Calculated properties

gaseous dmbd⁺, doublet, cation of: 2,3-dimethyl-1,3-butadiene; ωB97X-D3(BJ); zero-point energy: 3.836 eV
layer of adsorbed CO on Si-terminated hexagonal MoSi2(10-11), in-plane cell area 1.07 nm²; rev-vdW-DF2 (remark: not checked against measurements); mean adsorption energy per adsorbate (negative if bound) (0.9 per nm²): -1.39 eV; mean adsorption energy per adsorbate (negative if bound) (3.7 per nm²): -1.15 eV; mean adsorption energy per adsorbate (negative if bound) (5.6 per nm²): -1.02 eV; mean adsorption energy per adsorbate (negative if bound) (7.5 per nm²): -0.91 eV; mean adsorption energy per adsorbate (negative if bound) (9.4 per nm²): -0.80 eV
Bi_6 cluster on the clean α-Al2O3(0001) surface, unreacted adsorbed state; rev-vdW-DF2 (remark: the same calculation in r2SCAN+rVV10 missed its lab check; the flat form isn't level); energy of the heaped or upright form less the flat-lying form: -0.47 eV
bare W(110) surface, reaction HfCpCl3 → C5H4Cl3Hf* + H* (by C-H scission; HfCpCl3 = trichloro(cyclopentadienyl)hafnium), A = 1.13 nm² per cell; rev-vdW-DF2//r²SCAN+rVV10 (remark: r2SCAN+rVV10 missed its lab check on barriers; a lower path may exist); transition-state energy (relative to the separated reactants): -2.45 eV
gas-phase DEA reaction SnCl2 + e⁻ → SnCl + Cl⁻; CCSD(T)//ωB97X-D3(BJ) (remark: not checked against measurements); thermochemical threshold energy at 0 K: 0.37 eV
amorphous In-Ga-Zn oxide (In:Ga:Zn = 3:1:2), Zn atom (neighbours O at 1.98, 2.00, 2.01 and 2.06 Å; H at 1.84 Å; nearest metal In at 2.91 Å; 1.84 Å from the defect) at interstitial H (charge 0; as H on metal; nearest metals Zn at 1.8 Å, In at 2.3 Å, In at 2.8 Å, Zn at 3.0 Å and Ga at 3.1 Å); r2SCAN (remark: a learned potential made the glass; the structure isn't a minimum in HSE06; the isotropic part lacks core polarization; this form is never the stable one in HSE06); isotropic ⁶⁷Zn hyperfine coupling: -46.1 MHz; principal ⁶⁷Zn hyperfine value (smallest in size): -34.5 MHz; principal ⁶⁷Zn hyperfine value (middle in size): -48.3 MHz; principal ⁶⁷Zn hyperfine value (largest in size): -55.6 MHz
Si-decorated (21-31) twin boundary in hcp Ru, A = 0.93 nm² per solute; r2SCAN (remark: not checked against measurements; the host has moments that may be an artifact); free-surface segregation energy from a substitutional site in bulk Ru (negative if bound) (solute left where the cleavage finds it): -1.27 eV
clean (001) surface of monoclinic WO3, ordered monolayer of the amine C8H19N (R-NH2 → RNH2*, R = octyl); BEEF-vdW on rev-vdW-DF2 geometries (remark: not checked against measurements; a small difference, which magnifies errors); reaction energy per added molecule (on going from 1.84 to 3.69 per nm², negative if favourable): -1.5 eV
β-Si3N4(0001) with 6.0 OH and 6.0 NH per nm², etch step (*N)2(*NH)Si(OH) + H2O(g) → (*N)2Si(OH)2···*NH2 (H2O adding across the Si-N back bond (to *NH), with a neighbouring group of the surface as the proton's relay), 1.50 nm² cell; RPBE//r²SCAN+rVV10 (remark: r2SCAN+rVV10 missed its lab check on barriers; the surface is metastable, as it has a lower form); activation barrier (from the adsorbed state): 2.17 eV; transition-state energy (relative to the separated reactants): 1.94 eV; reverse barrier: 0.28 eV
amorphous InGaO_x (In/Ga = 3/1), In atom (bonded to 4 O and 1 H; to 5 O without the defect; 2.03 Å from the defect) at an O vacancy holding one H (charge -1; as H on metal; the missing O was bonded to 4 In; nearest metals Ga at 1.6 Å, In at 2.2 Å, In at 2.3 Å, In at 2.6 Å and In at 3.7 Å); LAK on r²SCAN geometries (remark: such values missed their lab check, which had only other elements; a learned potential made the glass; it may ionize in a larger cell; metals trap two of the electrons, and in HSE06 such forms are almost never as stable as charge +1); quadrupole coupling C_Q of ¹¹⁵In: 284 MHz
KAu3Sn3 [Pmmn], r²SCAN geometry, a < b < c setting; LAK; ballistic conductance per area (across the (111) plane): 0.380 ×10¹⁵ S/m²
an isolated pair of neutral Ba and Pb atoms, lowest electronic state found, positive if the Pb end is positive; scalar-relativistic r²SCAN; dipole moment (0.9 Å apart): 0.57 D; dipole moment (1 Å apart): -1.36 D; dipole moment (1.1 Å apart): -2.94 D; dipole moment (1.2 Å apart): -4.34 D; dipole moment (1.3 Å apart): -5.48 D; dipole moment (1.4 Å apart): -6.27 D